DFT results

formula, case, theory, remark, net spin within the atom's Voronoi cell [electrons]
c-elemental silicon, "carbon-vacancy complex (VSi–CSi), charge +1, spin 1/2, about C3v symmetry, nucleus: Si with 4 Si at 2.35 to 2.38 Å, 3.4 Å from the atom with the most spin, mean of 3 alike", PBEsol on HSE06 geometries, sensitive to the k-mesh, 0.038